First-principles data

When the point defect Rhᵢ in monoclinic hafnia (N↑ − N↓ equivalent to 0 μB at q = +1 and 1 μB at q = 0) is calculated with hybrid DFT (HSE06) (remark: one charge is never the lowest (negative U); a lower electronic state was found; the host also self-traps holes; such values missed their lab check), the emission width at 0 K (hole capture at charge 0) is 0.53 eV.